Calculated properties

a-In-Ga-O (cation ratio In:Ga = 3:1), O atom (bonded to 2 In and 1 Ga at 1.85 to 2.21 Å), quenched, defect-free, sample ID 4
functional: r2SCAN
remark: such values missed their lab check; a learned potential made the glass
C_Q (e²qQ/h) of ¹⁷O: 4.89 MHz
quadrupolar asymmetry: 0.84

non-crystalline InGaZnO4 formed by cooling at 270 kelvin per picosecond, O atom (bonded to 2 In and 2 Zn; 2.88 Å from the defect) at an O vacancy (charge 0; the missing O was bonded to 1 In, 1 Ga and 2 Zn; nearest metals Zn at 1.8 Å, Ga at 1.9 Å, In at 2.0 Å, Zn at 2.5 Å and Zn at 3.7 Å)
functional: r2SCAN
remark: such values missed their lab check; a learned potential made the glass
C_Q (e²qQ/h) of ¹⁷O: 1.97 MHz
quadrupolar asymmetry: 0.53

amorphous mixed oxide of indium, gallium and zinc in the atomic proportions 2:1:1, O atom (bonded to 2 In, 1 Ga and 1 Zn; 3.96 Å from the defect) at interstitial H (charge -1; as a hydroxyl; nearest metals Zn at 2.4 Å, Zn at 2.5 Å, In at 2.6 Å, In at 2.8 Å and In at 3.0 Å)
functional: r2SCAN
remark: such values missed their lab check; a learned potential made the glass; metals trap two of the electrons, and in HSE06 such forms are almost never as stable as charge +1
C_Q (e²qQ/h) of ¹⁷O: 1.58 MHz
quadrupolar asymmetry: 0.34

amorphous mixed oxide of indium, gallium and zinc in the atomic proportions 10:1:1, O atom (bonded to 3 In and 1 Ga; to 2 In, 1 Ga and 1 Zn without the defect; 3.64 Å from the defect) at an O vacancy (charge 0; the missing O was bonded to 2 In and 1 Ga; nearest metals In at 1.7 Å, In at 1.8 Å, Ga at 2.2 Å, In at 3.6 Å and Zn at 3.8 Å)
functional: r2SCAN
remark: such values missed their lab check; a learned potential made the glass; it may ionize in a larger cell
C_Q (e²qQ/h) of ¹⁷O: 1.76 MHz
quadrupolar asymmetry: 0.67

amorphous mixed oxide of indium, gallium and zinc in the atomic proportions 1:3:6, O atom (bonded to 2 Ga and 2 Zn at 1.90 to 2.20 Å), quenched, defect-free, sample ID 2
functional: HSE06 on r²SCAN geometries
remark: such values missed their lab check; a learned potential made the glass
C_Q (e²qQ/h) of ¹⁷O: 3.33 MHz

a-Ga-Zn-O (cation ratio Ga:Zn = 1:2), O atom (bonded to 2 Ga and 1 Zn at 1.82 to 1.98 Å) (the lower in coupling of 2 such), quenched, defect-free, sample ID 1
functional: LAK on r²SCAN geometries
remark: such values missed their lab check; a learned potential made the glass
C_Q (e²qQ/h) of ¹⁷O: 4.31 MHz

amorphous mixed oxide of indium, gallium and zinc in the atomic proportions 1:3:2, O atom (bonded to 2 Ga and 1 Zn; 2.83 Å from the defect) at interstitial H (charge -1; as H on metal; nearest metals Ga at 1.6 Å, Zn at 1.8 Å, Ga at 3.0 Å, Ga at 3.3 Å and Zn at 3.4 Å)
functional: LAK on r²SCAN geometries
remark: such values missed their lab check; a learned potential made the glass; usually not the lowest form at this charge
C_Q (e²qQ/h) of ¹⁷O: 5.59 MHz

amorphous mixed oxide of indium, gallium and zinc in the atomic proportions 4:1:1, O atom (bonded to 3 In and 1 Ga; 3.52 Å from the defect) at interstitial H (charge -1; as H on metal; nearest metals In at 1.9 Å, In at 2.2 Å, In at 2.5 Å, In at 2.6 Å and Zn at 3.2 Å)
functional: HSE06 on r²SCAN geometries
remark: such values missed their lab check; a learned potential made the glass; usually not the lowest form at this charge; includes a lasting rearrangement of the glass
C_Q (e²qQ/h) of ¹⁷O: 2.30 MHz

amorphous mixed oxide of indium, gallium and zinc in the atomic proportions 4:2:3, O atom (bonded to 1 In, 2 Ga and 1 Zn; 3.01 Å from the defect) at an O vacancy holding one H (charge +1; as H on metal; the missing O was bonded to 2 In and 1 Ga; nearest metals Ga at 1.7 Å, In at 2.2 Å, In at 2.3 Å, Zn at 2.7 Å and Zn at 3.5 Å)
functional: LAK on r²SCAN geometries
remark: such values missed their lab check; a learned potential made the glass
C_Q (e²qQ/h) of ¹⁷O: 2.02 MHz

amorphous In-Ga-Zn oxide (In:Ga:Zn = 1:1:2), O atom (bonded to 1 In and 2 Ga at 1.80 to 2.16 Å), defect-free, quenched sample 3
functional: HSE06 on r²SCAN geometries
remark: such values missed their lab check; a learned potential made the glass
C_Q (e²qQ/h) of ¹⁷O: 4.83 MHz

amorphous mixed oxide of indium, gallium and zinc in the atomic proportions 2:2:1, O atom (of a hydroxyl; neighbours Ga at 2.02 Å (which has 5 O), Zn at 2.07 Å (4 O), In at 2.48 Å (6 O); H at 0.979 Å; 0.98 Å from the defect) at interstitial H (charge +1; as a hydroxyl; nearest metals Ga at 2.5 Å, Zn at 2.6 Å, In at 2.8 Å, In at 2.8 Å and In at 3.0 Å)
functional: r2SCAN
remark: such values missed their lab check; a learned potential made the glass
C_Q (e²qQ/h) of ¹⁷O: -5.77 MHz
quadrupolar asymmetry: 0.79

amorphous In-Ga-Zn oxide (In:Ga:Zn = 1:2:1), O atom (bonded to 1 In, 1 Ga and 2 Zn at 1.89 to 2.11 Å), defect-free, quenched sample 1
functional: r²SCAN with semicore states
remark: such values missed their lab check; a learned potential made the glass
C_Q (e²qQ/h) of ¹⁷O: 1.65 MHz